{"formula": "CuCd4As3", "sg": "P-6m2, No. 187", "xc": "SCAN", "DOS within ~0.2 eV of EF [states/eV per atom]": 0.303}
{"formula": "FeCo9", "sg": "P-6m2, No. 187", "case": "at 6 GPa", "xc": "EAM (force field)", "average volume per atom [Å³ per atom]": 10.8}
{"formula": "AuSbS2", "sg": "R3m, No. 160", "xc": "vdW-DF", "average volume per atom [Å³ per atom]": 28.1}
{"formula": "Hf3Zr", "sg": "Pmm2, No. 25", "case": "at 2 GPa", "xc": "r²SCAN+SOC", "DOS within ~0.2 eV of EF [states/eV per atom]": 0.686, "Fermi-surface average of vF [10⁵ m/s]": 3.766}